HSE06@PBE predicts that Li2Al2Si3GeO12 (P1) has a calculated electronic band gap of 6.42 eV. DFT-r2SCAN gives the (11-20) surface of CaGaGeH (P3m1) (slab thickness = 10.4 Å) a CBM depth below vacuum of 3.60 eV. DFT-PBEsol predicts that LiCaH3 (Pm-3m) has a harmonic mean of the directional hole effective masses of 0.252 m0 and an ω_max(Γ) of the simulation cell of 1380 cm^-1. DFT-PBEsol gives L10 NiPt (P4/mmm) an a of 2.680 Å, a c of 3.570 Å, a theoretical density of 16.44 g/cc, a mean nearest-neighbor separation of 2.603 Å and a shortest interatomic distance of 2.603 Å. DFT (LDA) predicts that the (110) surface of gallium arsenide (slab thickness = 16.0 Å) (remark: doubtful: it includes the strain energy of another functional's geometry) has a γ_surf of 0.80 J/m^2. In the lab, the (110) surface of GaAs (F-43m) shows a surface energy of 0.86 J/m² (zinc-blende, (110) face). SevenNet-l3i5 (machine-learned potential) gives WSiC2 (P6_3mc) a bulk modulus K of 291 GPa. DFT-PBEsol predicts that W2MoO9 (P-3m1) has a volume per atom of 13.7 Å³/atom. DFT-PBEsol predicts that the (11-20) surface of Zn2SeTe (P3m1) (4.1 Å film) has an IP of 5.79 eV. DFT-PBEsol predicts that NiRh3Cu2Al2 (Fmm2) has a theoretical density of 8.973 g/cc, a mean nearest-neighbor separation of 2.557 Å, an a of 5.342 Å, a lattice parameter b of 7.318 Å, a c of 10.38 Å and an average nearest-neighbor distance around Ni (CN = 12) of 2.617 Å. PET-OMAD-S (machine-learned potential) predicts that the (10-10) surface of 1T-rhodium ditelluride (slab thickness = 10.2 Å) has a γ_surf of 0.81 J/m^2. DFT-PBEsol predicts that Cd substituting for Ga in Sc2InGaO6 (R3) (1 in 4) has an a of 5.338 Å, a c of 14.13 Å, an average nearest-neighbor distance at the 6-coordinate dopant site of 2.236 Å and a volumetric strain based on volume per atom of 2.412 %. DFT (LDA) predicts that a zinc dopant on a thallium site (Zn(Tl)) in Li2MgTl (Fm-3m) (25% Zn doping) (remark: doubtful) has a N(E) within ~0.4 eV of EF of 0.342 states/eV per atom. DFT-PBEsol predicts that Hf2Ta2VC5 (R3m) has a N(E) within ~0.4 eV of EF of 0.318 states/eV per atom. DFT-PBEsol gives AuCu3Sn4 (P2/m) a N(E) within ~0.4 eV of EF of 0.365 states/eV per atom. vdW-DF-cx predicts that Ag3In2BiO6 (C2/m) has a calculated Eg (direct) of 2.070 eV. PET-OMAD-S (machine-learned potential) gives the (001) surface of orthorhombic perovskite scandium aluminate (slab thickness = 7.5 Å) a γ_surf of 1.77 J/m^2. HSE06@PBE gives the (11-20) surface of CuPt-ordered GaAlAs2 (R3m) (12.2 Å film) an IP of 5.49 eV. DFT-r2SCAN predicts that an atomically thin sheet of Al8Te4SeS3 has a harmonic mean of the directional hole effective masses of 0.225 m0. RPBE gives the (010) surface of Pt4InSb (C2/m) (slab thickness = 5.9 Å) (remark: doubtful: it includes the strain energy of another functional's geometry) a γ_surf of 1.07 J/m^2. revTPSS gives a neutral oxygen vacancy (V(O)) (site 2 of 2) in BaSrNb2O6 (Cmmm) (30-site supercell) a N(E) within ~0.4 eV of EF of 0.306 states/eV per atom. DFT-PBEsol predicts that a (100) slab of Pt2GeSi (~7 Å slab cut parallel to {110} of the tetragonal parent structure, with Ti occupying the outermost Ge sites) has a N(E) within ~0.2 eV of EF of 0.526 states/eV per atom. revPBE predicts that an atomically thin sheet of Zr2Sn2S4TeSe3 (remark: doubtful) has a work function Φ of 5.60 eV. r²SCAN0 gives the (11-20) surface of TlInP2 (R3m) (slab thickness = 10.7 Å) a calculated Eg (direct) of 1.804 eV. DFT-PBEsol predicts that a (010) slab of CoFe (roughly 8 Å in thickness, a {110} face of the cubic parent, outermost iron substituted with aluminum) has a magnetic moment of 1.25 μB per atom. DFT-HSE06 gives neutral argon in an interstitial position (Ar(i)) in tungsten trioxide (Pm-3m) (32-site supercell) a calculated widest band gap in the vicinity of the Fermi level of 1.448 eV and a calculated HOMO-LUMO energy gap ΔEHL of 1.448 eV. As measured, WO3 (P21/c) has a band gap of 2.8 eV (n-type). DFT-HSE06 gives WVS4 (P-6m2) a maximum spin magnetic moment on a single atom of 1.127 μB. DFT-PBEsol predicts that the (010) surface of ZrTi3N4 (C2/m) (6.1 Å film) has a N(E) within ~0.2 eV of EF of 0.486 states/eV per atom. vdW-DF-C09 predicts that a sheet of Nb2CS2 (R-3m) (2 layers) has a work function Φ of 5.56 eV. rev-vdW-DF2 gives an atomically thin sheet of r-boron nitride (R3m) (3 monolayers) an electron band mass of 0.50 m0. DFT-PBEsol gives a neutral O vacancy (site 3 of 4) in CrPb2O5 (C2/m) (32-atom cell, from the pure elements) (remark: doubtful: it relaxed to a cell whose proportions differ from the given one's by over 8%) a formation enthalpy of 3.30 eV. DFT-PBE gives hafnium titanate (P-42_1m) an a of 4.755 Å, a c of 6.201 Å, a theoretical density of 6.877 g/cc, a mean nearest-neighbor separation of 1.986 Å and a shortest interatomic distance of 1.950 Å. In the lab, HfTiO4 (Pbcn) shows a density of 7.21 g/cm³. DFT-PBE gives the (11-20) surface of YInAl2N4 (R3m) (slab thickness = 6.3 Å) (remark: doubtful: it includes the strain energy of another functional's geometry) a γ_surf of 1.59 J/m^2.